Computed values

compound	space group	system	theory	remark	result
palladium monogermanide	F-43m, no. 216	-	r²SCAN	-	calculated band-gap energy 0.00 eV
SrCd2Cl6	C2/m	-	LC-ωPBE	-	calculated smallest valence-to-conduction band gap at the same k-point 10.48 eV
NbLi<sub>7</sub>	Fm-3m, no. 225	-	r²SCAN	doubtful: the cell is unstable against strain in DFT	elastic constant C<sub>11</sub> 8.15 GPa; elastic constant C<sub>12</sub> 28.06 GPa; elastic constant C<sub>44</sub> 18.03 GPa
CaV<sub>3</sub>O<sub>8</sub>	P2<sub>1</sub>/m, no. 11	-	GGA-PBEsol	-	magnetic moment 0.08 μB per atom
Rh<sub>3</sub>Ni<sub>3</sub>Ru<sub>2</sub>Al<sub>8</sub>	P4/mmm, no. 123	biaxially strained by +1% in the (001) plane, cell otherwise fixed	r²SCAN	-	calculated band-gap energy 0.00 eV
Mn4AuC2As	P-6m2	-	HSE	doubtful	enthalpy of formation 0.19 eV per atom
TaSi	Cmmm, no. 65	-	GGA-PBEsol	-	V/N 15.3 Å3/atom
Zn<sub>3</sub>CuS<sub>4</sub>	P-43m, no. 215	-	GGA-PBEsol	-	electronic density of states near the Fermi level (within about 0.2 eV) 0.566 states/eV per atom
Cs<sub>2</sub>TaSBr<sub>5</sub>	I4mm, no. 107	-	evGW@r2SCAN	-	calculated band-gap energy 4.93 eV
Cu<sub>5</sub>Cd<sub>2</sub>Al	I4/mmm, no. 139	-	r²SCAN	-	elastic constant C<sub>33</sub> 144.2 GPa; elastic constant C<sub>44</sub> 81.62 GPa; Poisson's ratio (Voigt–Reuss–Hill average) 0.335; v<sub>L</sub> (polycrystal) 4.598 km/s; polycrystalline transverse sound velocity 2.292 km/s; θ<sub>D</sub> from elastic constants 318.5 K
Ti<sub>3</sub>TaC<sub>3</sub>	Cmcm, no. 63	-1.6% biaxial strain parallel to (010)	HSEsol+SOC	-	calculated band-gap energy 0.00 eV
BaGeBr<sub>6</sub>	Fm-3m, no. 225	-	GGA-PBEsol	doubtful	static dielectric constant κ 11.9
Mn<sub>6</sub>NiBi<sub>2</sub>	P-62m, no. 189	-	PET-OMat-S (machine-learned potential)	doubtful: it relaxed to a cell whose proportions differ from the given one's by over 8%	enthalpy of formation 0.35 eV per atom
B2 NiMn	-	+0.5% biaxial strain parallel to (001)	OFR2	-	electronic density of states near the Fermi level (within about 0.2 eV) 0.699 states/eV per atom; average Fermi velocity 3.374 10⁵ m/s; spin polarization near the Fermi level -57.55 %; largest single-site spin moment (m<sub>max</sub>) 3.607 Bohr magnetons; E(ε) − E(0) -0.807 meV/atom; direction-averaged in-plane stress σ<sub>ip</sub> (positive for tension) -0.853 GPa
SrO<sub>6</sub>Br<sub>2</sub>	C2/c, no. 15	using the BaO<sub>6</sub>Br<sub>2</sub> cell parameters	GGA-PBEsol	-	bulk elastic modulus 15 GPa
V7Sn	I4/mmm	-	MACE-MPA-0 (machine-learned potential)	-	arithmetic mean of the Voigt and Reuss shear moduli 49.53 GPa; E<sub>VRH</sub> 134.9 GPa; elastic constant C<sub>11</sub> 229.0 GPa; elastic constant C<sub>12</sub> 129.9 GPa; elastic constant C<sub>13</sub> 131.3 GPa; elastic constant C<sub>33</sub> 223.0 GPa